DFT results

| Formula | Symmetry | Functional | Calculated bandgap energy [eV] |
|---|---|---|---|
| Y6BSe3S2 | C2/m | HSE06 | 0.00 |